Q: What does PBEsol give for SbTeSe3 in P21/m (at 1.5 GPa) (remark: doubtful: the cell's symmetry or starting geometry may have kept it from a lower structure)?
A: The average volume per atom is 27.2 Å3/atom.

Q: What does r2SCAN give for ZrTi3Si2 in Fmm2?
A: The average DOS within approximately ±0.2 eV of the Fermi level is 0.468 states/eV per atom.

Q: What does r2SCAN give for ScCrO4 in I41/amd (started as I41/amd)?
A: The average volume per atom is 11.7 Å3/atom.

Task: estimate the PBEsol result for Gd3 In3 Si1 in Imm2.
Answer: magnetic moment per atom 3.19 μB per atom